The vacancy–vacancy complex (VMg–VMg) in rock-salt MgO was studied in r2SCAN meta-GGA (remark: v_Mg–v_Mg(0) can rearrange into a lower defect; the host may rearrange around v_Mg–v_Mg(0)), where its (0/2-) defect level above the top of the valence band equals 0.39 eV. An interstitial H atom (Hᵢ) in orthorhombic SrAl₂S₄ (space group Fddd) was studied in DD-RSH-CAM, where its (+/-) defect level above the top of the valence band equals 3.04 eV and its (+/-) defect level below the bottom of the conduction band equals 2.68 eV. A Sb-site vacancy (VSb) in kermesite (Sb₂OS₂) (space group P1̄) (crystallographic site 2i, (x, y, z) = (0.33, 0.85, 0.59)) was studied in r2SCAN+rVV10 with HSE06 band edges (remark: further charges may be stable), where its (+/3-) defect level above the top of the valence band equals 1.07 eV and its (+/3-) defect level below the bottom of the conduction band equals 0.88 eV. A S substitutional on N (SN) in rhombohedral Ba₂MgC₆O₆N₆ (space group R3̄) was studied in r2SCAN with HSE06 band edges (remark: further charges may be stable), where its (+/0) defect level above the top of the valence band equals 3.95 eV, its (+/0) defect level below the bottom of the conduction band equals 1.74 eV, its (0/-) defect level above the top of the valence band equals 4.96 eV and its (0/-) defect level below the bottom of the conduction band equals 0.74 eV. The Zr–vacancy complex (ZrHf–VHf) in monoclinic HfO₂ was studied in r2SCAN meta-GGA (remark: the host may rearrange around Zr_Hf–v_Hf(-1); Zr_Hf–v_Hf(-4) may not be converged), where its (-/4-) defect level above the top of the valence band equals 1.22 eV. Within HSE06 hybrid DFT, Si on Ga's site in In7GaO12 (space group C2/c) is found to have a (+/0) defect level above the top of the valence band of 2.63 eV and a (+/0) defect level below the bottom of the conduction band of 0.02 eV. Within r2SCAN+rVV10 with HSE06 band edges, a Cl substitutional on O (ClO) in triclinic Sn₂(SO₄)₃ (space group P1̄) (crystallographic site 2i, (x, y, z) = (0.32, 0.39, 0.86)) is found to have a (+/-) defect level above the top of the valence band of 2.37 eV and a (+/-) defect level below the bottom of the conduction band of 2.25 eV. Within r2SCAN+rVV10 with HSE06 band edges, As on Se's site in 1T-ZrSe2 (space group P-3m1) is found to have a (3+/2+) defect level above the top of the valence band of 0.03 eV and a (3+/2+) defect level below the bottom of the conduction band of 0.93 eV. Interstitial H in BiInS3 (space group Pnma) was studied in DD-RSH-CAM, where its (+/0) defect level above the top of the valence band equals 2.22 eV and its (+/0) defect level below the bottom of the conduction band equals 0.07 eV. Within r2SCAN with HSE06 band edges, a K substitutional on Ba (KBa) in orthorhombic BaAl₄O₇ (space group Pnma) (remark: further charges may be stable) is found to have a (0/-) defect level above the top of the valence band of 1.59 eV and a (0/-) defect level below the bottom of the conduction band of 4.44 eV. Cl on S's site in ErCuS2 (space group Pnma) (site 4c at 0.3 0.25 0.26) was studied in r2SCAN with HSE06 band edges (remark: further charges may be stable; 4f levels left out), where its (+/-) defect level above the top of the valence band equals 2.59 eV and its (+/-) defect level below the bottom of the conduction band equals 0.06 eV. A C substitutional on Sb (CSb) in chalcopyrite CdSiSb₂ was studied in r2SCAN+rVV10 with HSE06 band edges, where its (0/-) defect level above the top of the valence band equals 0.01 eV and its (0/-) defect level below the bottom of the conduction band equals 0.93 eV. Within r2SCAN with HSE06 band edges, an interstitial H atom (Hᵢ) in 21R-SiC (space group R3m) is found to have a (+/-) defect level above the top of the valence band of 1.83 eV and a (+/-) defect level below the bottom of the conduction band of 0.91 eV. A S substitutional on O (SO) in beta-Mg₂P₂O₇ (space group C2/m) (8j site at (0.23, 0.15, 0.22)) was studied in r2SCAN with HSE06 band edges (remark: further charges may be stable), where its (2+/+) defect level above the top of the valence band equals 1.40 eV, its (2+/+) defect level below the bottom of the conduction band equals 6.10 eV, its (+/0) defect level above the top of the valence band equals 1.74 eV and its (+/0) defect level below the bottom of the conduction band equals 5.75 eV. Within r2SCAN with HSE06 band edges, a Cl substitutional on O (ClO) in hexagonal BaSi₄O₉ (space group P6̄c2) (12l Wyckoff site, x = 0.11, y = 0.44, z = 0.11) is found to have a (+/-) defect level above the top of the valence band of 4.43 eV and a (+/-) defect level below the bottom of the conduction band of 1.75 eV. Within r2SCAN+rVV10 with HSE06 band edges, a F substitutional on Se (FSe) in spinel Y₂MgSe₄ is found to have a (+/0) defect level above the top of the valence band of 2.13 eV and a (+/0) defect level below the bottom of the conduction band of 0.04 eV.